Within PET-OMAD-S (machine-learned potential), Al3B4N5As2 (Imm2) is found to have a bulk modulus B of 198 GPa.
Sc8TiP6 (R-3) (at 1.5 GPa) was studied in DFT-r2SCAN, where its bulk modulus B equals 79 GPa.
HfTaSi2C4 (P3m1) was studied in PET-OMat-S (machine-learned potential), where its bulk modulus B equals 179 GPa.
wurtzite HgTe (P6_3mc) (fixed CdTe cell) was studied in optB88-vdW, where its bulk modulus B equals 40 GPa. Experiment gives unstrained HgTe (F-43m) a bulk modulus of 45.5 GPa.